Calculated properties

* ordered NaMg$_{2}$In$_{0.8}$Ga$_{0.2}$Te$_{4}$ in Pmn2$_{1}$, No. 31, (010) slab: r2SCAN+rVV10 surface energy 0.36 J/m²
* Zn$_{3}$TeSe$_{2}$ in Cc, No. 9: r2SCAN+rVV10 magnetic moment 0.00 μB per atom
* Mg$_{25}$SnSe$_{27}$ in Imm2, No. 44: r2SCAN+rVV10 shear modulus 44 GPa, Young's modulus 108 GPa
* Cu$_{2}$NiAl in I4/mmm, No. 139, (114) slab, treated as non-magnetic: PBEsol surface energy 1.94 J/m²